Computed values

With PBEsol, we obtain for NbWTi2O8 (Pm) a unit-cell parameter a of 4.757 Å, a b-axis length of 2.891 Å, a c of 9.501 Å and a β angle of the conventional unit cell of 90.26 deg.
With r²SCAN, we obtain for an atomically thin sheet of chromium(III) oxide chloride a maximum site-projected spin moment of 2.426 μB.
Calculations on neutral Se on the Hg site (next to 1 S and 3 Se) in Cd4Hg2SSe5 (P3m1) (36-atom cell, from the pure elements) with PBE yield a defect formation energy of 1.59 eV.
With PBEsol+D3(BJ), we obtain for a neutral Ga vacancy in GaAl3P3As (Pmm2) (32-atom cell) (remark: doubtful) a total spin moment per cell of 0.182 μB and a maximum site-projected spin moment of 0.017 μB.